Simulation summary

Ag1 Mn1 O6 Pt1 in C2/c
functional: r2SCAN meta-GGA
total magnetic moment per atom: 0.00 μB per atom

Cs5 Pb1 S4 in Pmmn
functional: r2SCAN+rVV10
total magnetic moment per atom: 0.00 μB per atom

Mg4 Sc1 Y1 in C2/m
functional: r2SCAN meta-GGA
total magnetic moment per atom: 0.00 μB per atom

As1 Mn3 in I4/mmm
functional: r2SCAN meta-GGA
total magnetic moment per atom: 0.66 μB per atom

Ir1 Mn3 Nb2 in C2
functional: r2SCAN meta-GGA
total magnetic moment per atom: 0.00 μB per atom

Bi1 Cs1 F6 Rb1 in P-31c
functional: r2SCAN meta-GGA
total magnetic moment per atom: 0.00 μB per atom

CsNaBiF6 in P-31c
functional: r2SCAN meta-GGA
total magnetic moment per atom: 0.00 μB per atom

N1 Ni1 Y3 in Cmcm
functional: r2SCAN meta-GGA
total magnetic moment per atom: 0.00 μB per atom